Simulation summary

| compound | symmetry | system | method | remark | result |
|---|---|---|---|---|---|
| rutile VO2 | P42/mnm | P substituting for O, 1 in 16 | r2SCAN+D3(BJ) | - | N(E) within ~0.4 eV of EF 0.287 states/eV per atom; spin polarization P close to the Fermi level 94.51 %; total spin magnetic moment of the cell 7 μB; maximum local spin moment 1.097 μB |
| AlNi4PdP | P4/mmm | Pd-site Cu, 1 of 4 replaced | HSEsol | - | N(E) within ~0.4 eV of EF 0.190 states/eV per atom |
| InIr2Mg | P4/mmm | neutral Ir antisite on the Mg site, simulation box of 32 atoms | r²SCAN | - | N(E) within ~0.4 eV of EF 0.375 states/eV per atom |
| RuScBa2O6 | Fm-3m | Ba-site Eu, 1 of 6 replaced | r²SCAN | not the ground state | N(E) within ~0.4 eV of EF 0.200 states/eV per atom; spin polarization P close to the Fermi level -11.30 %; total spin magnetic moment of the cell 15.08 μB; maximum local spin moment 6.276 μB |
| Nb3W3Mo2 | Immm | neutral N interstitial, 32-atom cell | HSE06 | - | N(E) within ~0.4 eV of EF 0.388 states/eV per atom |
| Fe4Ni3 | P-1 | - | optB88-vdW | - | N(E) within ~0.4 eV of EF 0.919 states/eV per atom; spin polarization P close to the Fermi level -39.64 %; maximum local spin moment 2.617 μB |
| MoTaS3Te | P2/m | Mo-site W, 1 of 4 replaced | vdW-DF-cx | - | N(E) within ~0.4 eV of EF 0.474 states/eV per atom |
| Zn5Au | P-62m | Zn-site Al (next to 3 Au and 9 Zn), with 6.67% aluminum | rMS-RPBEl | - | N(E) within ~0.4 eV of EF 0.198 states/eV per atom |